Computed values

At the r²SCAN level, MgNi2Te3 in P6322 (remark: doubtful: the cell and its end members may not have kept one structure) shows an enthalpy of mixing ΔH_mix from the P63/mmc end members MgTe and NiTe of 187.4 meV atom⁻¹.